Computed values

Task: estimate the r2SCAN+rVV10 result for PdAuTe3 [P21/m, No. 11].
Answer: formation enthalpy -0.13 eV per atom